First-principles data

In8As7Sb in P-4m2, #115, +3.6% biaxial strain in the (001) plane, other dimensions held by SevenNet-0 (machine-learned potential) => energy difference ΔE with respect to the unstrained lattice 20.16 meV per atom, average in-plane normal stress (+ tensile, − compressive) 2.765 GPa
MoCu2Cl6 in R3, #146 by HSE06+D3(BJ) => total magnetic moment per atom 0.22 μ_B/atom